First-principles data

According to r²SCAN, HfZr2CTe [Pnma] has a formation energy of -0.72 eV/atom. At the r²SCAN level, CuTiS<sub>2</sub> [R3m] shows a formation energy of -1.12 eV/atom.